First-principles data

With r²SCAN, we obtain for N bound to the C vacancy in tantalum hemicarbide [P-3m1, trigonal] (N coordinated by 6 Ta, vacancy formation energy included, N from NH3 releasing H2, removed C referenced to elemental C) (remark: not checked against measurements) a heat of solution without zero-point correction of 0.21 eV and an E_sol (with ZPE) of -0.21 eV.

Calculations on Ag on Si's site in IrSi [Pnma] with optB86b-vdW on r2SCAN geometries (remark: not checked against measurements) yield a defect formation energy of dissolved Ag, chemical potentials fixed by bulk Ag and bulk Si of 3.37 eV.

Calculations on interstitial O in Ti2AlN [P63/mmc] (most stable site, O next to 3 Al and 2 Ti, O taken from H2O with release of H2) with PBEsol on rescaled r2SCAN geometries (remark: not checked against measurements) yield a heat of solution without zero-point correction of -0.97 eV and an impurity solution energy after r2SCAN zero-point correction of -1.19 eV.

With DD-PBE0 on r2SCAN geometries, we obtain for Ti interstitial in a-LaAlO3 (in charge state +3, E_F = (E_VBM + E_CBM)/2, averaged over the most favourable site per cell) (remark: not checked against measurements; a learned potential made the glass) an incorporation energy relative to an isolated Ti atom of -8.09 eV.